First-principles data

VSn2S2Se4 (C2/m) / PBE+D3(BJ) / magnetization M 0.12 Bohr magnetons per atom
Ge2BiGaSe5 (P3m1) / revTPSS / average DOS within approximately ±0.2 eV of the Fermi level 0.316 states/eV per atom